DFT results

Within r2SCAN, IrO2F (Cc) is found to have an iridium 5d density of states at the Fermi energy per eV per iridium atom of 0.28, an oxygen 2p density of states at the Fermi energy per eV per oxygen atom of 0.13 and a fluorine 2p density of states at the Fermi energy per eV per fluorine atom of 0.025.

CsMo4O28P7 (P-1) was studied in r²SCAN+U, where its enthalpy of formation equals -2.32 eV per atom.